Simulation summary

- CsCuScTe3 in P21/m: r2SCAN+rVV10 mean Bader effective charge QB of Cs 0.77 e, mean Bader effective charge QB of Cu 0.21 e, mean Bader effective charge QB of Sc 1.67 e, mean Bader effective charge QB of Te -0.89 e
- Tl3Y2ScS6 in C2/m, no. 12: r2SCAN+rVV10 mean Bader effective charge QB of Tl 0.62 e, mean Bader effective charge QB of Y 2.01 e, mean Bader effective charge QB of Sc 1.88 e, mean Bader effective charge QB of S -1.29 e
- Sr5Ca in Pmmn, no. 59: r2SCAN mean Bader effective charge QB of Sr 0.26 e, mean Bader effective charge QB of Ca -1.31 e
- BiWO2 in R-3m, no. 166: r2SCAN+U mean Bader effective charge QB of Bi 0.64 e, mean Bader effective charge QB of W 1.99 e, mean Bader effective charge QB of O -1.32 e
- Y2Ag7 in Cmcm, no. 63: r2SCAN mean Bader effective charge QB of Y 1.70 e, mean Bader effective charge QB of Ag -0.49 e
- Ba2Pt6ZnP in R-3m, no. 166: r2SCAN mean Bader effective charge QB of Ba 1.38 e, mean Bader effective charge QB of Pt -0.55 e, mean Bader effective charge QB of Zn 0.47 e, mean Bader effective charge QB of P 0.09 e
- C22H40N4 in P-1, no. 2: r2SCAN+rVV10 mean Bader effective charge QB of C 0.18 e, mean Bader effective charge QB of H 0.03 e, mean Bader effective charge QB of N -1.27 e
- Rh2PdPt in P4mm, no. 99: r2SCAN mean Bader effective charge QB of Rh 0.09 e, mean Bader effective charge QB of Pd 0.01 e, mean Bader effective charge QB of Pt -0.19 e
- HfFeRh4Zn2 in P4/mmm, no. 123: r2SCAN mean Bader effective charge QB of Hf 1.74 e, mean Bader effective charge QB of Fe 0.72 e, mean Bader effective charge QB of Rh -0.78 e, mean Bader effective charge QB of Zn 0.33 e
- Ti6RhGa5 in Immm, no. 71: r2SCAN mean Bader effective charge QB of Ti 1.05 e, mean Bader effective charge QB of Rh -1.62 e, mean Bader effective charge QB of Ga -0.93 e
- Mg2Ir5InB2 in P4/mbm, no. 127: r2SCAN mean Bader effective charge QB of Mg 1.66 e, mean Bader effective charge QB of Ir -0.89 e, mean Bader effective charge QB of In 0.71 e, mean Bader effective charge QB of B 0.19 e
- YBiCr2O6 in R3, no. 146: r2SCAN+U mean Bader effective charge QB of Y 2.25 e, mean Bader effective charge QB of Bi 1.96 e, mean Bader effective charge QB of Cr 1.86 e, mean Bader effective charge QB of O -1.32 e
- Sr3CaSn4O12 in Pm, no. 6: r2SCAN mean Bader effective charge QB of Sr 1.62 e, mean Bader effective charge QB of Ca 1.62 e, mean Bader effective charge QB of Sn 2.58 e, mean Bader effective charge QB of O -1.40 e
- Y4ScSe5 in I4/mmm, no. 139: r2SCAN mean Bader effective charge QB of Y 1.68 e, mean Bader effective charge QB of Sc 1.57 e, mean Bader effective charge QB of Se -1.66 e
- CaB4Se7 in Pmn2_1, no. 31: r2SCAN mean Bader effective charge QB of Ca 1.55 e, mean Bader effective charge QB of B 0.79 e, mean Bader effective charge QB of Se -0.68 e
- Na2O2·8H2O in C2/c, no. 15: r2SCAN+rVV10 mean Bader effective charge QB of Na 0.89 e, mean Bader effective charge QB of O -1.17 e, mean Bader effective charge QB of H 0.62 e